With r²SCAN, for the best-conducting or the mean polarisation, we obtain for Li2B (Cmcm, orthorhombic) a lowest plasmon energy (best-conducting or mean polarization) of 7.36 eV. With r²SCAN, for the best-conducting or the mean polarisation, we obtain for KCdTl (Imma, orthorhombic) a lowest plasmon energy (best-conducting or mean polarization) of 8.50 eV. With r²SCAN, for the best-conducting or the mean polarisation, we obtain for BaHg3Pb3 (R3m, rhombohedral) a lowest plasmon energy (best-conducting or mean polarization) of 9.83 eV. Calculations on ThPSe (P4/nmm) with r²SCAN+rVV10, for the best-conducting or the mean polarisation (remark: above a zero of ε1 at 1.84 eV that is too damped to count) yield a lowest plasmon energy (best-conducting or mean polarization) of 17.44 eV.